r²SCAN predicts that NiPt₂Te₄ [#12] has an imaginary part of the dielectric constant due to interband transitions at 3 eV of 11 and an imaginary part of the dielectric constant due to interband transitions at 5 eV of 7.4.

r2SCAN+rVV10 gives Rb₆GeBr₈ [#148] an electron density-of-states effective mass of 6.7 mₑ, a conduction band effective density of states Nc at 300 K of 4.4e+20 per cm³, an energy distance from the lowest conduction band to the next of 0.03 eV, an effective hole mass of 13 mₑ, a mh* (DOS) of 7.2 mₑ and a valence-band effective DOS at 300 K of 4.8e+20 per cm³.

r2SCAN+rVV10 gives SrYbCd2Bi4 [I4mm] an imaginary part of the dielectric constant due to interband transitions at 0.5 eV of 69, an imaginary part of the dielectric constant due to interband transitions at 0.75 eV of 19, an imaginary part of the dielectric constant due to interband transitions at 1 eV of 12, an imaginary part of the dielectric constant due to interband transitions at 1.25 eV of 13, an imaginary part of the dielectric constant due to interband transitions at 1.5 eV of 13 and an imaginary part of the dielectric constant due to interband transitions at 2 eV of 18.

r2SCAN+rVV10 predicts that CaGeI₄ [#12] has a dNN(Ge–I) of 3.01 Å and a dNN(Ca–I) of 3.10 Å.